Calculated properties

Crystal	Space group	Theory	Lattice constant a [Å]	Lattice constant c [Å]
rhombohedral Y2Fe17B3	R-3m	PBE	8.704	12.50